First-principles data

clean (110) facet of W, reaction [CH2O]* + Mo(NtBu)2(NMe2)2 → NMe2* + [CH2O]Mo(NtBu)2(NMe2)* (Mo(NtBu)2(NMe2)2 = bis(tert-butylimido)bis(dimethylamido)molybdenum) at a full inhibitor layer of trimethoxy(propyl)silane (bound by Si(nPr)(OMe)3 → SiC5H13O2* + CH2O* + ½ H2; 2.0 per nm²), surface cell area 1.48 nm² by optB88-vdW//r2SCAN+rVV10 (remark: not checked against measurements) => reaction energy (from the separated reactants to the adsorbed products) 0.88 eV
elementary step cyclo[C(CH<sub>2</sub>)CHCHCHCH]* → cyclo[C(CH)CHCHCHCH]* + H* over Si-terminated PtSi(011) (lattice parameters b < a < c) by rev-vdW-DF2 (remark: not checked against measurements) => reaction energy (each species adsorbed separately) 0.58 eV
Cl-passivated Si(100)-2×1 with each dimer atom bonded to one Cl, reaction Ge2H6 → GeH2(GeH3)* + H* (opening one of the surface's Si-Si bonds), surface cell area 1.18 nm² by optB88-vdW//r2SCAN+rVV10 (remark: not checked against measurements) => reaction energy (from the separated reactants to the adsorbed products) 0.39 eV
amorphous-phase ZrSiO<sub>4</sub>, reaction Si-O + H2O → Si-OH + H-O of one molecule with one Si-O bond, breaking one 1.62 Å bond picked to give a low-energy product, where the target Si has 4 bonds to O and the outgoing O has 1 to Si and 2 to Zr, the breaking one meeting the others at 90° and 171° by r2SCAN on r2SCAN+rVV10 geometries (remark: the same calculation in r2SCAN+rVV10 missed its lab check on reaction energies; a learned potential made the glass; other bonds change too; the search is unsure in glasses with a metal; the attacked bond doesn't fully break) => reaction energy (from the free gas and the empty glass, negative if favourable) -0.69 eV
amorphous Si<sub>3</sub>N<sub>4</sub> with surface densities of 4.3 NH<sub>2</sub> and 4.3 NH per nm², reaction [C5H9O2]* + MoO2Cl2 → Cl* + [C5H9O2]MoO2Cl at a full inhibitor layer of pivalic acid (bound by tBuCOOH + NH2* → C5H9O2* + NH3; 3.4 per nm²), surface cell area 1.16 nm² by r2SCAN+rVV10 (remark: not checked against measurements; its edge-sharing tetrahedra may be unusually reactive; one patch of a glass that a learned potential made; the by-product is still bonded; the slab has a lower form) => reaction energy (from the separated reactants to an intermediate that still holds the by-product) 1.01 eV
*MoO<sub>2</sub>Cl<sub>2</sub> + *Al → *MoO<sub>2</sub>Cl + *AlCl on Mo(321) by r2SCAN+rVV10//rev-vdW-DF2 (remark: this method puts whole depositions too far uphill) => reaction energy (each species adsorbed separately) -0.17 eV
Al(CH<sub>3</sub>CH(CH<sub>2</sub>)CH<sub>3</sub>)I* → Al(CH<sub>3</sub>CH(CH<sub>2</sub>)CH<sub>3</sub>)* + I* on Al-terminated Al<sub>3</sub>Ti(110) by rev-vdW-DF2 (remark: this method puts whole depositions too far uphill) => reaction energy (each species adsorbed separately) 0.13 eV
C<sub>2</sub>H<sub>5</sub>(ads) → CH<sub>3</sub>CH(ads) + H(ads) on Si-terminated NiSi<sub>2</sub>(111) by r2SCAN+rVV10//rev-vdW-DF2 (remark: not checked against measurements) => reaction energy (each species adsorbed separately) 1.06 eV
reaction cyclo[C(CH2CH3)(SiCl3)CHCHCHCH]* → (EtCp)* + SiCl3* on Ni/Si-terminated NiSi(010) (axes b < a < c) by optB88-vdW//rev-vdW-DF2 (remark: not checked against measurements) => reaction energy (each species adsorbed separately) -0.77 eV
elementary step MoO<sub>2</sub>(NH<sub>3</sub>)Br<sub>2</sub>* → MoO<sub>2</sub>(NH<sub>3</sub>)Br* + Br* on β-Mo<sub>2</sub>N(001) (Mo/N termination) by optB88-vdW//rev-vdW-DF2 (remark: this method puts whole depositions too far uphill) => reaction energy (each species adsorbed separately) 0.01 eV
SiH<sub>3</sub>(ads) → SiH<sub>2</sub>(ads) + H(ads) on Si-terminated Mo<sub>3</sub>Si(110) by optB88-vdW//rev-vdW-DF2 (remark: not checked against measurements) => reaction energy (each species adsorbed separately) 0.10 eV
decomposition of chemisorbed or physisorbed SiF<sub>2</sub>CH<sub>3</sub> to surface-bound SiFCH<sub>3</sub> and F on Co/Si-terminated CoSi(100) by r2SCAN+rVV10//rev-vdW-DF2 (remark: not checked against measurements; the slab's lower magnetic state isn't used) => reaction energy (each species adsorbed separately) 0.49 eV
reaction Ru(CO)* → Ru* + CO* on Ru/Si-terminated CsCl-type RuSi(110) by r2SCAN+rVV10//rev-vdW-DF2 (remark: this method puts whole depositions too far uphill) => reaction energy (each species adsorbed separately) 0.13 eV
SiCl<sub>3</sub>I(ads) → SiCl<sub>3</sub>(ads) + I(ads) on Si-terminated C54-phase TiSi<sub>2</sub>(111) by rev-vdW-DF2 (remark: not checked against measurements) => reaction energy (each species adsorbed separately) -1.13 eV
the reaction Co(tmeda)(C2H5)Cl* → Co(tmeda)Cl* + C2H5* on Al/Co-terminated CoAl(110), tmeda: tetramethylethylenediamine by optB88-vdW//rev-vdW-DF2 (remark: this method puts whole depositions too far uphill; the program warned about an electronic state) => reaction energy (each species adsorbed separately) -1.01 eV
CC(O)CHC(CF<sub>3</sub>)O* dissociation into CHC(CF<sub>3</sub>)O* and CCO* on Ru(0001) by r2SCAN+rVV10//rev-vdW-DF2 (remark: not checked against measurements) => reaction energy (each species adsorbed separately) -0.30 eV
H abstraction from adsorbed AlH<sub>2</sub>(N(CH<sub>3</sub>)<sub>3</sub>), giving AlH(N(CH<sub>3</sub>)<sub>3</sub>)* + H*, on Al-terminated RuAl(100) by optB88-vdW//rev-vdW-DF2 (remark: this method puts whole depositions too far uphill) => reaction energy (each species adsorbed separately) 0.62 eV
H-terminated GaN(0001) apart from the reaction site, reaction CH3* + H* → CH4(g) (recombinative desorption) at two neighbouring top atoms (In-CH3 and Ga-H), 0.75 ML H coverage, 1.05 nm² surface cell by ωB97M-V//r2SCAN+rVV10 (remark: not checked against measurements) => reaction energy (to the separated products) 1.41 eV, reaction energy (to the adsorbed products, before desorption) 1.04 eV, desorption energy of the gaseous product 0.37 eV
the reaction Rh(cyclo[C(CHCH3)CHCHCHCH])(chd)* → Rh(chd)* + cyclo[C(CHCH3)CHCHCHCH]* on Rh(111), chd: 1,3-cyclohexadiene by rev-vdW-DF2 (remark: this method puts whole depositions too far uphill) => reaction energy (each species adsorbed separately) -0.38 eV
elementary step *Al(acac)Cl₂ → *AlCl₂ + *acac on Al₃Sc(111) (Al/Sc-terminated), acac: acetylacetonate by RPBE//rev-vdW-DF2 (remark: this method puts whole depositions too far uphill) => reaction energy (each species adsorbed separately) -0.03 eV
amorphous HfO<sub>2</sub> with 6.7×10¹⁴ OH/cm², reaction [C6H13S]* + Hf(NMe2)4 → NMe2* + [C6H13S]Hf(NMe2)3 (Hf(NMe2)4 = tetrakis(dimethylamido)hafnium) at a full inhibitor layer of hexanethiol (bound by HexSH + OH* → C6H13S* + H2O; 4.2 per nm²), less one molecule per cell,, surface cell area 1.19 nm² by rev-vdW-DF2//r2SCAN+rVV10 (remark: not checked against measurements; in the adsorbed product the ligand only bridges to the surface; one patch of a glass that a learned potential made) => reaction energy (from the separated reactants to the adsorbed products) 0.49 eV
SiH<sub>2</sub>CH<sub>3</sub>* → SiHCH<sub>3</sub>* + H* on the Sc/Si-terminated ScSi(010) surface (lattice constants c < a < b) by optB88-vdW//rev-vdW-DF2 (remark: not checked against measurements; the program warned about an electronic state) => reaction energy (each species adsorbed separately) -0.06 eV
amorphous SiO<sub>2</sub> with 4.1×10¹⁴ OH/cm², reaction O-H* + Si(nPr)Cl3 → O-Si(nPr)Cl2* + HCl (Si(nPr)Cl3 = trichloro(propyl)silane), surface cell area 1.45 nm² by optB88-vdW//r2SCAN+rVV10 (remark: not checked against measurements; one patch of a glass that a learned potential made; the slab has a lower form) => reaction energy (from the separated reactants to the adsorbed products) -1.16 eV, reaction energy (from the separated reactants to the separated products) -0.62 eV, reaction energy (from the separated reactants to the separated products, with the surface annealed) -0.78 eV, desorption energy of the gaseous product 0.54 eV
a-SiN:H with 20 at.% H (Si<sub>44</sub>N<sub>62</sub>H<sub>26</sub> model), reaction Si-H + H2 → Si-H + H2 of one molecule with one Si-H bond, H bound to 1 Si is displaced from Si with 1 H and 3 N ligands, at a single representative 1.48 Å bond by r2SCAN on r2SCAN+rVV10 geometries (remark: the same calculation in r2SCAN+rVV10 missed its lab check on reaction energies; the glass is a bond-switching model; an exchange, so it measures only a rearrangement of the glass) => reaction energy (from the free gas and the empty glass, with the by-product removed to the gas, negative if favourable) 0.00 eV
amorphous Si2N2O with 1.7 NH2, 3.4 OH and 3.4 NH per nm², reaction N-H* + Ge2H6 → N-GeH2(GeH3)* + H2, 1.18 nm² cell by HSE06-D3(BJ)//r2SCAN+rVV10 (remark: not checked against measurements; its edge-sharing tetrahedra may be unusually reactive; one patch of a glass that a learned potential made; the slab has a lower form) => reaction energy (from the separated reactants to the adsorbed products) -0.08 eV, reaction energy (from the separated reactants to the separated products) -0.08 eV
amorphous Al<sub>2</sub>O<sub>3</sub> with 7.2×10¹⁴ OH/cm², reaction APTES → C9H22NO3Si* + H* (by N-H scission; APTES = (3-aminopropyl)triethoxysilane), surface cell area 1.11 nm² by ωB97M-V//r2SCAN+rVV10 (remark: not checked against measurements; one patch of a glass that a learned potential made; the slab has a lower form) => reaction energy (from the separated reactants to the adsorbed products) -1.10 eV
the reaction SiFI3* → SiI3* + F* on Si-terminated TaSi2(10-12) by rev-vdW-DF2 (remark: not checked against measurements) => reaction energy (each species adsorbed separately) -0.93 eV
reaction Ta(N(CH3)2)2(NH2)* → Ta(N(CH3)2)(NH2)* + N(CH3)2* on N-terminated ε-TaN(10-11) by optB88-vdW//rev-vdW-DF2 (remark: this method puts whole depositions too far uphill) => reaction energy (each species adsorbed separately) -0.34 eV
the reaction cyclo[CH2CHCHCHCHCH]* → C6H6* + H* on Si-terminated tetragonal WSi2(112) by optB88-vdW//rev-vdW-DF2 (remark: not checked against measurements) => reaction energy (each species adsorbed separately) -0.25 eV
clean (100) surface of TiN, reaction [C4H12NSi]* + Hf(NMe2)4 → NMe2* + [C4H12NSi]Hf(NMe2)3* (Hf(NMe2)4 = tetrakis(dimethylamido)hafnium) at a full inhibitor layer of bis(dimethylamino)dimethylsilane (bound by SiMe2(NMe2)2 → SiC4H12N* + C2H6N*; 1.1 per nm²), surface cell area 1.78 nm² by rev-vdW-DF2//r2SCAN+rVV10 (remark: not checked against measurements; other bonds change too) => reaction energy (from the separated reactants to the adsorbed products) 1.09 eV
AlN(0001) slab in which three of every four top aluminum atoms carry NH<sub>2</sub> and the fourth carries NH<sub>3</sub>, reaction N-H* + Mo(NtBu)2(NMe2)2 → N-Mo(NtBu)2(NMe2)* + HNMe2 (Mo(NtBu)2(NMe2)2 = bis(tert-butylimido)bis(dimethylamido)molybdenum), surface cell area 1.00 nm² by optB88-vdW//r2SCAN+rVV10 (remark: not checked against measurements; the polar slab has an unscreened field) => reaction energy (from the separated reactants to the separated products) -0.76 eV
conversion of surface-bound cyclo[CCCH<sub>2</sub>CH<sub>2</sub>CCHCH<sub>2</sub>CH<sub>2</sub>] to cyclo[CCCH<sub>2</sub>CH<sub>2</sub>CHCCH<sub>2</sub>CH] by O adatoms, with OH* as co-product, on Ir(211) by optB88-vdW//rev-vdW-DF2 (remark: not checked against measurements) => reaction energy (each species adsorbed separately) 0.08 eV